Task: estimate the SevenNet-0 (machine-learned potential) result for Fe7Ni in Im-3m.
Answer: formation energy from the elements -0.04 eV per atom

Q: What does SevenNet-0+D3(BJ) (machine-learned potential) give for In₇PAs₆ in #160?
A: The formation energy from the elements is -0.17 eV per atom.